Computed values

## AuNiS2 (C2/c, #15)
MACE-MPA-0 (machine-learned potential) results
remark: without LO-TO splitting
highest Γ-point phonon frequency: 363 cm^-1

## Zr2SnS6 (P-3m1, #164), -1.2% biaxial strain parallel to (0001)
HSE06+D3 results
a-axis length: 3.613 angstrom
unit-cell edge length c: 18.19 angstrom
density ρ: 3.986 g/cc
average distance from each atom to its closest neighbor: 2.546 angstrom
minimum first-shell distance around S: 2.546 angstrom
longest S–X distance (X = first-shell neighbor): 2.547 angstrom

## Bi2ScS4Cl (C2/m)
LAK results
m_h* (harmonic average over directions): 0.690 mₑ

## Au2CdSiSe4 (Pmn21, #31)
GW (G₀W₀@HSE06) results
calculated minimum direct band gap: 2.230 eV
optical transition energy (median): 5.536 eV

## Ag2SiTe3 (Cc)
PBEsol+D3(BJ) results
remark: doubtful: it includes the strain energy of another functional's geometry
formation energy from the elements: 0.10 eV per atom

## cubic potassium trifluorozincate, +2.4% biaxial strain parallel to (110)
PBEsol results
remark: doubtful
m_h* (harmonic average over directions): 1.114 mₑ

## mercury(I) fluoride (I4/mmm, #139), pressure: 1 GPa
vdW-DF-cx results
remark: without LO-TO splitting
highest Γ-point phonon frequency: 314 cm^-1

## MgIn2Se2Te2 (C2, #5), -3.6% biaxial strain parallel to (001)
evGW0@r2SCAN results
calculated VBM–CBM gap: 2.13 eV